{"formula": "SrMnSi2O6", "sg": "Imm2", "xc": "r²SCAN+U", "net moment [μB/atom]": 0.00}
{"formula": "trigonal CdPdCl6", "sg": "No. 163", "xc": "r²SCAN+rVV10", "calculated band gap [eV]": 1.67}